According to PET-OMAD-S (machine-learned potential), SrCaCu2As2 in P-3m1 has a lowest zone-center optical phonon frequency (negative if imaginary) of 81.30 cm-1.

At the r²SCAN level, InGa4PAs4 in R3m shows a formation energy from the elements of -0.42 eV atom⁻¹.

According to OFR2, SrPbHf2O6 in Pmma (Pmma order with 67% unlike pairs) has a median ħω of optical transitions of 6.947 eV.

According to MN12-SX, Ge2Ga2Te5 in P-3m1 has a computed band-gap energy of 0.00 eV.